Q: What does r2SCAN ΔSCF give for a Ga atom (neighbours O at 1.88, 1.94, 1.98 and 2.04 Å; H at 1.67 Å; nearest metal In at 3.17 Å; 1.67 Å from the defect) at an O vacancy holding one H (charge -1; as H on metal; the missing O was bonded to 3 In and 1 Ga; nearest metals In at 1.9 Å, Ga at 2.1 Å, In at 2.1 Å, In at 2.6 Å and In at 3.3 Å) in amorphous In-Ga mixed oxide with a molar In-to-Ga ratio of 2:1 (remark: not checked against measurements; a learned potential made the glass; the structure isn't a minimum in HSE06; it may ionize in a larger cell; metals trap two of the electrons, and in HSE06 such forms are almost never as stable as charge +1; without the cell's charged background, about 0.2 eV higher per unit of positive charge)?
A: The Ga 2p chemical shift in binding energy, referenced to the average of all Ga sites in the defect-free film is -0.02 eV.